Calculated properties

| Compound | Space group | System | Theory | Remark | Result |
|---|---|---|---|---|---|
| Y2CuIn | Fm-3m | - | PET-OMAD-S (machine-learned potential) | - | lowest Γ-point phonon frequency excluding acoustic modes (imaginary reported as negative) 42.67 cm⁻¹ |
| In3AlNSb3 | Cm | - | PBEsol | - | lowest Γ-point phonon frequency excluding acoustic modes (imaginary reported as negative) 15.04 cm⁻¹ |
| AlHCl | #139 | lattice parameters set to InHCl values | r2SCAN | - | lowest Γ-point phonon frequency excluding acoustic modes (imaginary reported as negative) -39.59 cm⁻¹; mean high-frequency relative permittivity 3.601; static refractive index n(0) averaged over directions 1.898; birefringence (n_e − n_o) -0.334 |
| chromium monogermanide (CrGe) | #198 | +1.5% (001) biaxial strain | r2SCAN | - | lowest Γ-point phonon frequency excluding acoustic modes (imaginary reported as negative) 115.0 cm⁻¹ |
| Nb4N5 | #87 | +1.6% (001) biaxial strain | r2SCAN | - | lowest Γ-point phonon frequency excluding acoustic modes (imaginary reported as negative) 98.23 cm⁻¹ |
| Sr3CaO4 | Pm-3m | -0.5% uniaxial strain along [001] | PBEsol | - | lowest Γ-point phonon frequency excluding acoustic modes (imaginary reported as negative) 62.08 cm⁻¹ |
| Cs2Al2As2S | #12 | under 2 GPa | B3LYP | - | lowest Γ-point phonon frequency excluding acoustic modes (imaginary reported as negative) 51.26 cm⁻¹ |
| ScPtCo2 | #123 | under 10 GPa | PBEsol | doubtful: it relaxed to a cell whose proportions differ from the given one's by over 8% | lowest Γ-point phonon frequency excluding acoustic modes (imaginary reported as negative) 148.5 cm⁻¹ |
| PbCdBr2I2 | #12 | applied [010]–[001] shear of +3.38% | r2SCAN+D3(BJ) | - | lowest Γ-point phonon frequency excluding acoustic modes (imaginary reported as negative) 32.56 cm⁻¹ |
| Na3CdH5 | #140 | - | r2SCAN | - | lowest Γ-point phonon frequency excluding acoustic modes (imaginary reported as negative) -183.8 cm⁻¹; mean high-frequency relative permittivity 3.354; static refractive index n(0) averaged over directions 1.831; birefringence (n_e − n_o) 0.021 |
| TaB | Cmcm | +1.5% uniaxial strain along [001], other dimensions held | HSE06 | - | lowest Γ-point phonon frequency excluding acoustic modes (imaginary reported as negative) 162.0 cm⁻¹ |
| Ba2Rh | #225 | lattice parameters set to Sr2Rh values | r2SCAN | - | lowest Γ-point phonon frequency excluding acoustic modes (imaginary reported as negative) 84.73 cm⁻¹ |